Simulation summary

VWSe3Te (P3m1), fixed NbWSe3Te cell; PBEsol+SOC; theoretical band gap 0.00 eV
ordered In0.25Ga0.75Sb0.25As0.75 (Amm2); r²SCAN+D3(BJ); theoretical band gap 0.38 eV
2H-YCuO2, (0001) in-plane biaxial strain of +1%; DD-PBE0; theoretical band gap 4.36 eV [experimental value: unstrained YCuO2 (phase not stated): optical gap = 3.5 eV]
SrTaF7 (P21/m); HSE; theoretical band gap 7.81 eV
ordered Cd0.4Zn0.6S0.4Te0.6 (R3m), (0001) in-plane biaxial strain of +0.8%; DD-RSH-CAM; theoretical band gap 1.26 eV
PtRh3 (Pm-3m); GGA-PBEsol; theoretical band gap 0.00 eV
Sc3In3GaN7 (R3m), +1% biaxial strain in (0001), no Poisson relaxation; DFT-LDA; theoretical band gap 0.47 eV
Pt5Pb (Cmmm); DFT-LDA; theoretical band gap 0.00 eV
In4NP3 (R3m), +1% biaxial strain in the (0001) plane; BLYP; theoretical band gap 0.00 eV
PdAuPtSn2 (P3m1), fixed PdAuNiSn2 cell; GGA-PBEsol; theoretical band gap 0.00 eV
Au2InPd2Sb (P-4m2); HISS; theoretical band gap 0.00 eV
rutile-type RuO2; HSE; theoretical band gap 0.00 eV [experimental value: band gap = 0 eV (rutile, metallic, no gap)]
BaCdAsH (P4/nmm); DD-RSH-CAM; theoretical band gap 1.45 eV
LaRuZn (P-6m2); HSE; theoretical band gap 0.00 eV
Zn3SSeTe (Cm), +3.38% shear deformation between [001] and [010]; r²SCAN; theoretical band gap 1.60 eV
AgSbTe (C2/c); revTPSS; theoretical band gap 0.36 eV